| Crystal | Space group | Case | Functional | Remark | Result |
|---|---|---|---|---|---|
| VZn3 intermetallic | Fmmm, No. 69 | - | MACE-MPA-0 (machine-learned potential) | - | highest Gamma-point phonon wavenumber of the calculated cell 236.7 cm-1 |
| Ba2Bi3 intermetallic | C2/m, No. 12 | - | PET-MAD-S 1.6 (machine-learned potential) | - | highest Gamma-point phonon wavenumber of the calculated cell 104.0 cm-1 |
| Ce2TiAlO6 | R-3 | - | MACE-MPA-0 (machine-learned potential) | - | highest Gamma-point phonon wavenumber of the calculated cell 705.3 cm-1 |
| platinum germanide (PtGe2) | Fm-3m, No. 225 | - | SevenNet-l3i5 (machine-learned potential) | - | highest Gamma-point phonon wavenumber of the calculated cell 181.9 cm-1 |
| Zn2SnSiAs4 | I-4, No. 82 | - | HSE06 | - | highest Gamma-point phonon wavenumber of the calculated cell 386.0 cm-1 |
| guanajuatite (Bi2Se3) | - | - | rVV10 | - | highest Gamma-point phonon wavenumber of the calculated cell 173.4 cm-1 |
| ZrTiN2O | Fmm2, No. 42 | - | r2SCAN+D3(BJ)-ATM | - | highest Gamma-point phonon wavenumber of the calculated cell 868.8 cm-1; mixing enthalpy with respect to I4/mmm Zr2N2O and I4/mmm Ti2N2O 29.88 meV per atom |
| lutetium iron oxide (LuFeO3) | R-3c, No. 167 | - | PET-OMat-S (machine-learned potential) | - | highest Gamma-point phonon wavenumber of the calculated cell 648.0 cm-1 |
| Mg2Ge2P3As | C2, No. 5 | - | HSE06 | - | highest Gamma-point phonon wavenumber of the calculated cell 386.8 cm-1 |
| magnesium nickel oxide (Mg3NiO4) | Pm-3m, No. 221 | +3% uniaxial strain along [110], other dimensions held | HSE06 | - | highest Gamma-point phonon wavenumber of the calculated cell 570.2 cm-1; maximum atom-resolved spin moment 1.692 μB; energy difference ΔE with respect to the unstrained lattice 8.643 meV per atom; uniaxial stress (+ tensile, − compressive) 9.723 GPa |
| Y2Se3 | Fddd | - | PBEsol | - | highest Gamma-point phonon wavenumber of the calculated cell 226.3 cm-1 |
| Ba2Sc2Ag2S4TeSe | Amm2 | - | SevenNet-0 (machine-learned potential) | - | highest Gamma-point phonon wavenumber of the calculated cell 254.2 cm-1 |
| GdSiO | C2/m, No. 12 | +2% uniaxial strain along [11-20], other dimensions held | PBEsol | - | highest Gamma-point phonon wavenumber of the calculated cell 475.6 cm-1; maximum atom-resolved spin moment 6.804 μB; energy difference ΔE with respect to the unstrained lattice 4.257 meV per atom; uniaxial stress (+ tensile, − compressive) 3.867 GPa |
| hafnium tantalum vanadium carbide (HfTaVC2) | C2, No. 5 | - | PET-MAD-S 1.6 (machine-learned potential) | - | highest Gamma-point phonon wavenumber of the calculated cell 787.0 cm-1; mixing enthalpy with respect to Immm HfV2C2 and Immm HfTa2C2 32.69 meV per atom |
| strontium calcium cadmium oxide (Sr4CaCdO6) | C2/m, No. 12 | - | r²SCAN | - | highest Gamma-point phonon wavenumber of the calculated cell 465.8 cm-1; mixing enthalpy with respect to P-3m1 Sr2CdO3 and P-3m1 Sr2CaO3 1.251 meV per atom |
| Rb3TlIn4Se4 | Cm | - | PBEsol | - | highest Gamma-point phonon wavenumber of the calculated cell 181.3 cm-1 |
| Mg4SiGeO8 | I-4, No. 82 | - | r²SCAN | - | highest Gamma-point phonon wavenumber of the calculated cell 906.8 cm-1; mixing enthalpy with respect to I-42d Mg2SiO4 and I-42d Mg2GeO4 5.058 meV per atom |
| strontium calcium zinc telluride (SrCaZnTe3) | Cmcm, No. 63 | - | PET-OMAD-S (machine-learned potential) | - | highest Gamma-point phonon wavenumber of the calculated cell 203.1 cm-1 |
| Cd2SePo | I-42d | - | vdW-DF2 | - | highest Gamma-point phonon wavenumber of the calculated cell 151.4 cm-1 |
| tin lead oxide (SnPb2O4) | P1, No. 1 | - | r2SCAN+rVV10 | - | highest Gamma-point phonon wavenumber of the calculated cell 680.9 cm-1; mixing enthalpy with respect to P21/c Sn3O4 and P21/c Pb3O4 -58.33 meV per atom |
| LiTaNb2O8 | Cm | - | r²SCAN | - | highest Gamma-point phonon wavenumber of the calculated cell 970.2 cm-1; mixing enthalpy with respect to Cm LiNb3O8 and Cm LiTa3O8 8.018 meV per atom |
| BaCoIrCu intermetallic | Cm, No. 8 | - | SevenNet-l3i5 (machine-learned potential) | - | highest Gamma-point phonon wavenumber of the calculated cell 258.6 cm-1; mixing enthalpy with respect to R3m BaIr2Cu and R3m BaCo2Cu 10.74 meV per atom |
| Ag2CdSiS2Te2 | Fmm2 | - | HSE06 | - | highest Gamma-point phonon wavenumber of the calculated cell 469.7 cm-1 |
| calcium tantalum oxide (Ca2TaO3) | C2/m, No. 12 | - | r²SCAN | - | highest Gamma-point phonon wavenumber of the calculated cell 521.8 cm-1 |
| Sn3Ge3S2Te4 | Cm, No. 8 | - | PET-OMat-S (machine-learned potential) | doubtful: the cells may differ in a second way, such as a distortion that only some of them made, so their differences needn't come from the stated change | highest Gamma-point phonon wavenumber of the calculated cell 204.9 cm-1 |
| yttrium scandium germanide (YScGe2) | Pm, No. 6 | - | SevenNet-0 (machine-learned potential) | - | highest Gamma-point phonon wavenumber of the calculated cell 209.9 cm-1; mixing enthalpy with respect to Cmcm ScGe and Cmcm YGe 15.74 meV per atom |
| CaMgC4 | Cmmm | - | PBEsol | - | highest Gamma-point phonon wavenumber of the calculated cell 1948 cm-1 |
| Cu2InAlSeS3 | P1, No. 1 | - | HSE06 | - | highest Gamma-point phonon wavenumber of the calculated cell 425.1 cm-1; mixing enthalpy with respect to I-4 Cu2InAlS4 and I-4 Cu2InAlSe4 4.319 meV per atom |
| rubidium strontium thallium iodide (RbSr2TlI6) | R3, No. 146 | - | HSE06 | - | highest Gamma-point phonon wavenumber of the calculated cell 115.4 cm-1 |
| ordered Mg0.5Hg0.5S | Pmn21, No. 31 | - | LDA+SOC | - | highest Gamma-point phonon wavenumber of the calculated cell 358.1 cm-1 |
| cesium vanadium nitride (CsVN2) | Fd-3m, No. 227 | - | vdW-DF3-opt2 | - | highest Gamma-point phonon wavenumber of the calculated cell 1028 cm-1 |
| rock salt CdO | - | - | HSE06+D3(BJ) | - | highest Gamma-point phonon wavenumber of the calculated cell 486.9 cm-1 |